W4STe7 (Pm), neutral W interstitial, 24-atom cell, from the pure elements by rVV10 => ΔE_f 3.5 eV